Simulation summary

zinc-blende GaAs (space group F-43m), S migration by the vacancy mechanism, path: the lowest for long-range travel, on As's site, paired with a vacancy of As, charge -2 by DFT-PBEsol (remark: a rival form or path lies close; the same calculation in r2SCAN missed its lab check) => pressure derivative of the migration barrier, dE_m/dP -10.3 Å³, rate of change of the diffusion barrier with equibiaxial tensile strain in the (001) plane, lowest value over orientations -30 meV/%, strain derivative of the migration barrier for biaxial strain in the (001) plane (tensile positive), maximum over orientations 118 meV/%, lower limit over orientations of the slope of hopping barrier versus tensile strain, uniaxial loading along [110] -89 meV/%, maximum strain derivative of the migration barrier over orientations, uniaxial stress along [110] (tensile strain positive) 145 meV/%
dissociation of adsorbed SiH₂I₂ into adsorbed SiH₂I and adsorbed I on the Si-terminated (110) surface of Mo₃Si precovered with 5.9 I per nm², surface cell area 1.35 nm² by harmonic transition-state theory on RPBE//rev-vdW-DF2 (remark: any barrier to entering the layer is left out; only an estimate, as no saddle converged) => log10 of the reactive sticking coefficient at 300 °C, neglecting site blocking by the layer -30.2
gaseous ZnCl(hfac), name: chloro(hexafluoroacetylacetonato)zinc by binary-encounter-Bethe (BEB) theory on G0W0 levels//ωB97X-D3(BJ) (remark: this method missed its lab check) => σ_max (total electron-impact ionization) 22.9 Å²
baddeleyite-type HfO₂, complex of a substitutional Ti impurity at the Hf site and an interstitial N atom, total magnetic moment 1 μB for q = +2 and 0 μB for q = +1 by HISS + one-dimensional multiphonon theory with HSE06 coupling (remark: a lower electronic state was found; the host also self-traps holes; such values missed their lab check badly, and real capture can be far faster) => hole trapping cross-section at 300 K, direct multiphonon mechanism, trap charge +1 before capture 6.2e-18 cm²